Computed values

Calculations on Cu2Sb-type MnAlGe with DFT-PBEsol yield a formation energy of -0.23 eV per atom. Calculations on the (001) surface of YNbO4 (P2/c) (13.1 Å film) with PW91 (remark: doubtful: it includes the strain energy of another functional's geometry) yield a surface energy of 0.77 J/m². With DFT-PBEsol, we obtain for the (001) surface of strontianite (SrCO3) (Pnma) (8.4 Å film) (remark: doubtful) an electron affinity of 0.74 eV. Calculations on the (100) surface of HfTiO4 (I-4m2) (7.7 Å film) with DFT-PBE yield an electron affinity of 3.68 eV. With DFT-HSE06, we obtain for the Ge2Sb2Te5 (010) surface (Cm) (t_film = 9.0 Å) an ionization energy of 4.83 eV. With DFT (LDA), we obtain for TiS (P-6m2) a mean Fermi velocity of 2.272 10⁵ m/s. Calculations on HfTiGe2Si2 (F222) with DFT (LDA) (remark: doubtful: it includes the strain energy of another functional's geometry) yield a formation energy of -0.55 eV per atom. Experiment gives NiPt (disordered, Fm-3m) a saturation moment per atom of 0.25 μB (disordered, vibrating sample magnetometer). With DFT (LDA), we obtain for L10 NiPt (P4/mmm) a magnetic moment of 0.52 μB per atom.